Simulation summary

With DFT (r2SCAN), we obtain for Tb2RuB6 (Pbam) a cell volume per atom of 11 Å^3/atom.
Calculations on Y3Au4Al4 (Immm) with DFT (r2SCAN) yield a cell volume per atom of 21 Å^3/atom.
With DFT (r2SCAN), we obtain for ErOsB4 (Pbam) a cell volume per atom of 10 Å^3/atom.
Calculations on CoTe2I (C2/m) with r²SCAN+rVV10 yield a cell volume per atom of 27 Å^3/atom.
Calculations on CaMg3Zn3 (P63/m) with DFT (r2SCAN) yield a cell volume per atom of 20 Å^3/atom.
Calculations on BaLaI5 (P21/m) with r²SCAN+rVV10 yield a cell volume per atom of 44 Å^3/atom.
Calculations on Y2IrP (Amm2) with DFT (r2SCAN) yield a cell volume per atom of 21 Å^3/atom.
With DFT (r2SCAN), we obtain for Sc3CoRh2 (P4/mmm) a cell volume per atom of 16 Å^3/atom.
With DFT (r2SCAN), we obtain for LaIrPdSb2 (P4/nmm) a cell volume per atom of 22 Å^3/atom.
With DFT (r2SCAN), we obtain for Ta3FeN (Cmcm) a cell volume per atom of 14 Å^3/atom.
Calculations on SrSc2Pd9 (R-3m) with DFT (r2SCAN) yield a cell volume per atom of 18 Å^3/atom.
With DFT (r2SCAN), we obtain for FeCo2Ga3 (P4/mmm) a cell volume per atom of 12 Å^3/atom.